We ran r²SCAN on Sr2CdUO6 (space group P21/c) and found that its u_rms(U) along a at 298 K is 0.064 Å, its U rms displacement from equilibrium along b, ⟨u_b²⟩^(1/2), at 298 K is 0.062 Å, its rms vibrational amplitude of uranium in the c direction at 298 K is 0.064 Å, its u_rms(O) along a at 298 K is 0.101 Å, its O rms displacement from equilibrium along b, ⟨u_b²⟩^(1/2), at 298 K is 0.101 Å and its rms vibrational amplitude of oxygen in the c direction at 298 K is 0.104 Å.

We ran r²SCAN on orthorhombic MnCu2GeS4 and found that its u_rms(Ge) along a at 298 K is 0.090 Å, its Ge rms displacement from equilibrium along b, ⟨u_b²⟩^(1/2), at 298 K is 0.089 Å, its rms vibrational amplitude of germanium in the c direction at 298 K is 0.087 Å, its u_rms(S) along a at 298 K is 0.098 Å, its S rms displacement from equilibrium along b, ⟨u_b²⟩^(1/2), at 298 K is 0.098 Å and its rms vibrational amplitude of sulfur in the c direction at 298 K is 0.094 Å.